Calculated properties

Within r²SCAN, the point defect $\mathrm{Sn_{As}}$ in InAs (charge +1, 2 unpaired electrons) (remark: rough, as its electronic state depends on the k-points) is found to have a shortest Sn–In interatomic distance of 2.74 angstrom and an interatomic distance r between Sn and its 2nd–4th closest In atoms of 2.80 angstrom.